{"compound": "amorphous HfO2 film surface with an areal OH density of 6.7/nm²", "system": "reaction O-H* + Hf(NMe2)4 → O-Hf(NMe2)3* + HNMe2 (Hf(NMe2)4 = tetrakis(dimethylamido)hafnium) at a full inhibitor layer of hexanethiol (bound by HexSH + OH* → C6H13S* + H2O; 4.2 per nm²), 1.19 nm² supercell", "method": "r²SCAN+rVV10", "remark": "one patch of a glass that a learned potential made", "d_TS(H–N), reacting atoms [Å]": 1.46, "d_TS(Hf–O), reacting atoms [Å]": 2.33, "d_TS(O–H), reacting atoms [Å]": 1.12, "d_TS(Hf–N), reacting atoms [Å]": 2.22}
{"compound": "wurtzite CoO(0001) with 5.7 bridging OH per nm² (a model of cobalt's native oxide)", "system": "reaction O-H* + Hf(NMe2)4 → O-Hf(NMe2)3* + HNMe2 (Hf(NMe2)4 = tetrakis(dimethylamido)hafnium) at a full inhibitor layer of acetic acid (bound by AcOH + OH* → C2H3O2* + H2O; 5.7 per nm²), less one molecule per cell,, 1.40 nm² cell", "method": "r²SCAN+rVV10", "d_TS(H–N), reacting atoms [Å]": 1.33, "d_TS(Hf–O), reacting atoms [Å]": 2.13, "d_TS(O–H), reacting atoms [Å]": 1.20, "d_TS(Hf–N), reacting atoms [Å]": 2.36}
{"compound": "clean (0001) surface of ruthenium", "system": "reaction [C5H6O2]H* + HfCp(NMe2)3 → [C5H6O2]Hf(C5H5)(NMe2)2* + HNMe2 (HfCp(NMe2)3 = (cyclopentadienyl)tris(dimethylamido)hafnium) at a full inhibitor layer of acetylacetone (enol) (bound by Hacac → C5H7O2* + ½ H2; 2.5 per nm²), 1.57 nm² supercell", "method": "r²SCAN+rVV10", "d_TS(H–N), reacting atoms [Å]": 1.39, "d_TS(Hf–O), reacting atoms [Å]": 4.17, "d_TS(O–H), reacting atoms [Å]": 1.16, "d_TS(Hf–N), reacting atoms [Å]": 2.16}
{"compound": "amorphous SiO2 with 4.1 OH per nm²", "system": "reaction O-H* + Mo(NtBu)2(NMe2)2 → O-Mo(NtBu)2(NMe2)* + HNMe2 (Mo(NtBu)2(NMe2)2 = bis(tert-butylimido)bis(dimethylamido)molybdenum) at a full inhibitor layer of butylphosphonic acid (bound by BuPO3H2 + OH* → PC4H10O3* + H2O; 3.4 per nm²), less one molecule per cell,, 1.45 nm² cell", "method": "r²SCAN+rVV10", "remark": "one patch of a glass that a learned potential made; the slab has a lower form", "d_TS(H–N), reacting atoms [Å]": 1.03, "d_TS(Mo–O), reacting atoms [Å]": 2.89, "d_TS(O–H), reacting atoms [Å]": 1.98, "d_TS(Mo–N), reacting atoms [Å]": 2.22}
{"compound": "a-Si3N4 with 4.3 NH2/nm² and 4.3 NH/nm²", "system": "reaction N-H* + Hf(NMe2)4 → N-Hf(NMe2)3* + HNMe2 (Hf(NMe2)4 = tetrakis(dimethylamido)hafnium) at a full inhibitor layer of butanal (bound by butanal → C4H8O*; 0.9 per nm²), 1.16 nm² supercell", "method": "r²SCAN+rVV10", "remark": "one patch of a glass that a learned potential made; the slab has a lower form", "d(H–N)_TS, shortest of 4 reacting pairs [Å]": 1.02, "longest reacting H–N distance at the TS (of 4) [Å]": 2.15, "reacting Hf-N distance at the transition state (shorter of two) [Å]": 2.34, "longer of the two reacting Hf-N distances at the TS [Å]": 2.52}
{"compound": "TiN (100), bare", "system": "reaction RuCp2 → C10H9Ru* + H* (by C-H scission, with the H going to the surface's N; RuCp2 = bis(cyclopentadienyl)ruthenium) at a full inhibitor layer of butanal (bound by butanal → C4H7O* + ½ H2; 5.6 per nm²), less one molecule per cell,, 1.78 nm² supercell", "method": "r²SCAN+rVV10", "remark": "a spectator ligand has slipped on or left its metal; an unconfirmed saddle", "d_TS(H–N), reacting atoms [Å]": 1.14, "d_TS(C–H), reacting atoms [Å]": 1.59, "d_TS(C–Ti), reacting atoms [Å]": 2.33}
{"compound": "clean (110) surface of tungsten", "system": "reaction [C6H5N]H* + Mo(NMe2)4 → [C6H5N]Mo(NMe2)3* + HNMe2 (Mo(NMe2)4 = tetrakis(dimethylamido)molybdenum) at a full inhibitor layer of aniline (bound by aniline → C6H6N* + ½ H2; 2.0 per nm²), 1.48 nm² supercell", "method": "r²SCAN+rVV10", "reacting H-N distance at the transition state (shorter of two) [Å]": 1.19, "longer of the two reacting H-N distances at the TS [Å]": 1.48, "reacting Mo-N distance at the transition state (shorter of two) [Å]": 2.11, "longer of the two reacting Mo-N distances at the TS [Å]": 2.31}
{"compound": "amorphous TiO2 film surface with an areal OH density of 4.1/nm²", "system": "reaction O-H* + Hf(NMe2)4 → O-Hf(NMe2)3* + HNMe2 (Hf(NMe2)4 = tetrakis(dimethylamido)hafnium) at a full inhibitor layer of acetylacetone (enol) (bound by Hacac + OH* → C5H7O2* + H2O; 2.0 per nm²), less one molecule per cell,, 1.46 nm² supercell", "method": "r²SCAN+rVV10", "remark": "one patch of a glass that a learned potential made", "d_TS(H–N), reacting atoms [Å]": 1.99, "d_TS(Hf–O), reacting atoms [Å]": 2.41, "d(O–H)_TS, shortest of 3 reacting pairs [Å]": 1.00, "longest reacting O–H distance at the TS (of 3) [Å]": 1.51, "d_TS(Hf–N), reacting atoms [Å]": 2.10}
{"compound": "Cu2O(100) with 5.6 bridging OH/nm² (model of native copper oxide)", "system": "reaction O-H* + Hf(NMe2)4 → O-Hf(NMe2)3* + HNMe2 (Hf(NMe2)4 = tetrakis(dimethylamido)hafnium) at a full inhibitor layer of bis(dimethylamino)dimethylsilane (bound by SiMe2(NMe2)2 + H* → SiC4H12N* + C2H7N; 1.4 per nm²), less one molecule per cell,, 1.43 nm² supercell", "method": "r²SCAN+rVV10", "remark": "an unconfirmed saddle", "d_TS(H–N), reacting atoms [Å]": 1.53, "d_TS(Hf–O), reacting atoms [Å]": 2.35, "d_TS(O–H), reacting atoms [Å]": 1.08, "d_TS(Hf–N), reacting atoms [Å]": 2.15}
{"compound": "monoclinic ZrO2(-111), hydroxylated (4.5 bridging OH per nm²)", "system": "reaction O-H* + Hf(NMe2)4 → O-Hf(NMe2)3* + HNMe2 (Hf(NMe2)4 = tetrakis(dimethylamido)hafnium) at a full inhibitor layer of trimethoxy(propyl)silane (bound by Si(nPr)(OMe)3 + H* → SiC5H13O2* + CH4O; 2.3 per nm²), less one molecule per cell,, 1.33 nm² supercell", "method": "r²SCAN+rVV10", "d_TS(H–N), reacting atoms [Å]": 1.42, "d_TS(Hf–O), reacting atoms [Å]": 2.28, "d_TS(O–H), reacting atoms [Å]": 1.12, "d_TS(Hf–N), reacting atoms [Å]": 2.29}